{"compound": "Si(111):H", "system": "reaction BCl3(g) + H* → BCl2* + HCl(g) (exchange with a surface group; the two bonds swap partners) at a surface Si atom, 1.15 nm² cell", "method": "HSE06-D3(BJ)//r²SCAN+rVV10 with a CCSD(T) cluster correction", "remark": "not checked against measurements", "activation energy from the adsorbed state [eV]": 1.84, "TS energy relative to isolated reactants [eV]": 1.53, "reverse barrier height measured from the adsorbed product state [eV]": 1.19, "overall energy barrier including desorption (largest rise from any state to a subsequent one) [eV]": 1.84}
{"compound": "amorphous SiO₂ with a surface OH concentration of 4.1 × 10¹⁴ cm⁻²", "system": "etch step (*O)2SiF2 + HCOOH(g) → (*O)SiF2(OCHO) + *OH (HCOOH breaking the Si-O back bond; once the site has reacted with 1 HF), at the Si that starts bonded to F at 1.57, F at 1.58, O at 1.60 and O at 1.61 Å, whose 1.61 Å bond breaks, 1.45 nm² cell", "method": "r²SCAN+rVV10", "remark": "this method missed its lab check on barriers; one patch of a glass that a learned potential made; one site of one small amorphous model; the surface is metastable, as it has a lower form", "activation energy from the adsorbed state [eV]": 0.86, "TS energy relative to isolated reactants [eV]": 0.16, "reverse barrier [eV]": 0.07}
{"compound": "clean Si(001)-(2×1)", "system": "reaction SiH2Cl2(g) → SiHCl2* + H* (dissociative adsorption; SiHCl2 goes to the Ge atom and H to the Si atom) at neighbouring atoms of two dimers in one row (bare Si and bare Ge), 2.36 nm² cell", "method": "RPBE//r²SCAN+rVV10", "remark": "r2SCAN+rVV10 missed its lab check on barriers; the path was followed in a higher electronic state", "activation energy from the adsorbed state [eV]": 0.43, "ETS relative to separated reactants [eV]": 0.62, "reverse barrier [eV]": 1.51, "overall kinetic barrier (largest cumulative energy climb between any state and a later one) [eV]": 0.62}
{"compound": "amorphous HfO₂ with 6.7×10¹⁴ OH/cm²", "system": "reaction C6H11O* + H2O → C6H12O + OH* at a full inhibitor layer of 3-hexyne (bound by hexyne + H* → C6H11*; 2.5 per nm²), 1.19 nm² cell", "method": "rev-vdW-DF2//r²SCAN+rVV10", "remark": "r2SCAN+rVV10 missed its lab check on layers' densities and losses; one patch of a glass that a learned potential made", "activation barrier from the adsorbed state [eV]": 0.81, "ETS relative to the separated reactants [eV]": -0.09, "adsorbed-product state energy with respect to the isolated reactants [eV]": -0.15, "reaction energy between isolated reactants and isolated products [eV]": 0.41, "reaction energy for desorption of the gaseous product [eV]": 0.56}